First-principles data

We ran M08-SO on Al1 B2 N3 (space group P63/m) and found that its theoretical bandgap is 6.52 eV.
When Hg5 S4 Te2 Zn1 (space group P3m1) is calculated with DFT-PBEsol, the volume per atom is 27.3 A^3/atom.
When Ag1 Al4 Cu3 O8 (space group R-3m) is calculated with SevenNet-0 (machine-learned potential), the compression modulus is 163 GPa.
We ran DFT (LDA) on Br1 C7 F4 N1 (space group Pna21) (at 2 GPa) and found that its directional harmonic mean hole mass ⟨1/mh*⟩⁻¹ is 2.454 m₀.
When half-Heusler TiNiGe (+1.6% uniaxial strain along [111]) is calculated with hybrid DFT (HSE06), the length of lattice vector a is 5.621 Å, the mass per unit volume is 6.705 g cm⁻³, the mean nearest-neighbour (NN) spacing is 2.425 Å, the shortest Ni–neighbor distance in the first coordination shell is 2.425 Å, the longest Ni bond length in the first coordination shell is 2.461 Å and the mean transverse normal strain is -0.362 %. When unstrained TiNiGe (NiTiSi type, Pnma) is measured, the density is 7.11 g/cm³ (293 K, X-ray density, X-ray diffraction).
When Ca2ScTaO6 (space group Fm-3m) is calculated with GW (G0W0 from r²SCAN), the theoretical direct gap Eg,dir is 5.242 eV.
We ran PET-OMAD-S (machine-learned potential) on Cs2 Ni1 O6 Te1 (space group P-3m1) and found that its compression modulus is 33 GPa.
We ran BLYP on Mo1 Sn2 (space group Fddd) (remark: doubtful: it includes the strain energy of another functional's geometry) and found that its formation energy is 0.27 eV atom⁻¹.
When Po1 Se3 (space group Im-3m) (+2.25% biaxial strain in the (001) plane) is calculated with DFT (r2SCAN), the mass per unit volume is 6.903 g cm⁻³, the mean nearest-neighbour (NN) spacing is 2.927 Å, the shortest Se–neighbor distance in the first coordination shell is 2.927 Å, the longest Se bond length in the first coordination shell is 3.027 Å and the strain component in the direction normal to (001) is -1.104 %.
We ran PBEsol+DMFT on Cu2 O5 Sr2 (space group Pbam) (-2.4% uniaxial strain along [100]) and found that its largest long-lived d-shell local moment in the paramagnetic state is 0.055 μB, its maximum instantaneous local moment of a d shell is 0.862 μB and its quasiparticle mass renormalisation is 1.157.
We ran MACE-MPA-0 (machine-learned potential) on Be1 Cd1 Ge1 P4 Sn1 (space group I-4) and found that its compression modulus is 63 GPa.
We ran DFT (r2SCAN) on N6 Sc8 Zr1 (space group R-3) (at 4.5 GPa) and found that its volume per atom is 13.8 A^3/atom.